First-principles data

Mo₂TeS₃ (space group Cm, no. 8), +3% uniaxial strain parallel to [001]
functional: LDA
harmonic mean of the directional hole effective masses: 0.798 m_0